Simulation summary

SiC (P63mc), interstitial F at the C core of the basal 30° Shockley partial, 4H polytype, Burgers vector 1/3⟨1-100⟩, line along ⟨11-20⟩, glide plane (0001), core structure: glide set, with its core atoms paired along the line, one defect per 12.3 Å of line | HSE06 on r2SCAN geometries (remark: not checked against measurements) | most stable charge state at the dislocation core with the Fermi level at mid-gap -1 e | lowest-formation-energy charge state in the bulk crystal, EF at midgap -1 e | Fermi level above the bulk VBM at which the defect at the core changes between charge states +1 and 0 0.82 eV | Fermi level above the bulk VBM at which the defect at the core changes between charge states 0 and -1 0.85 eV | (+1/-1) transition level above the bulk valence band maximum for the defect in bulk material 0.96 eV
amorphous In-Zn mixed oxide with a molar In-to-Zn ratio of 2:1, O atom (bonded to 2 In and 2 Zn at 2.03 to 2.16 Å), melt-quench model no. 7, without defects | DFT-r2SCAN (remark: such values missed their lab check; a learned potential made the glass) | ¹⁷O C_Q -2.89 MHz | quadrupolar asymmetry 0.18
three-coordinated Si defect (2 × Si, 1 × O neighbors) near the interface of Si(001) with Al2O3, 0.6 Å into the Si from interface 2, the lower (001) face of Si against Al2O3, total charge 0, reaction: Si-F + H2O → Si-OH + HF | r2SCAN+rVV10 (remark: one path at one site in one model; an end point may not be fully relaxed; the path dips below its end; not checked against measurements) | activation energy of the reverse reaction 0.54 eV | energy difference between final and initial states, E_f − Ei 1.40 eV
vapor-phase conversion of Rh(CH2CHCH2)(CO) into Rh(CH2CHCH2)(SiH2Cl)Cl(CO) via SiH2Cl2 oxidative addition | ωB97X-D3(BJ) | molar activation entropy from infinitely separated reactants along the singlet reaction path at 1 bar and 298 K -179.6 J/(mol K) | ΔE_ZPE (singlet TS minus separated reactants) 0.7 kJ/mol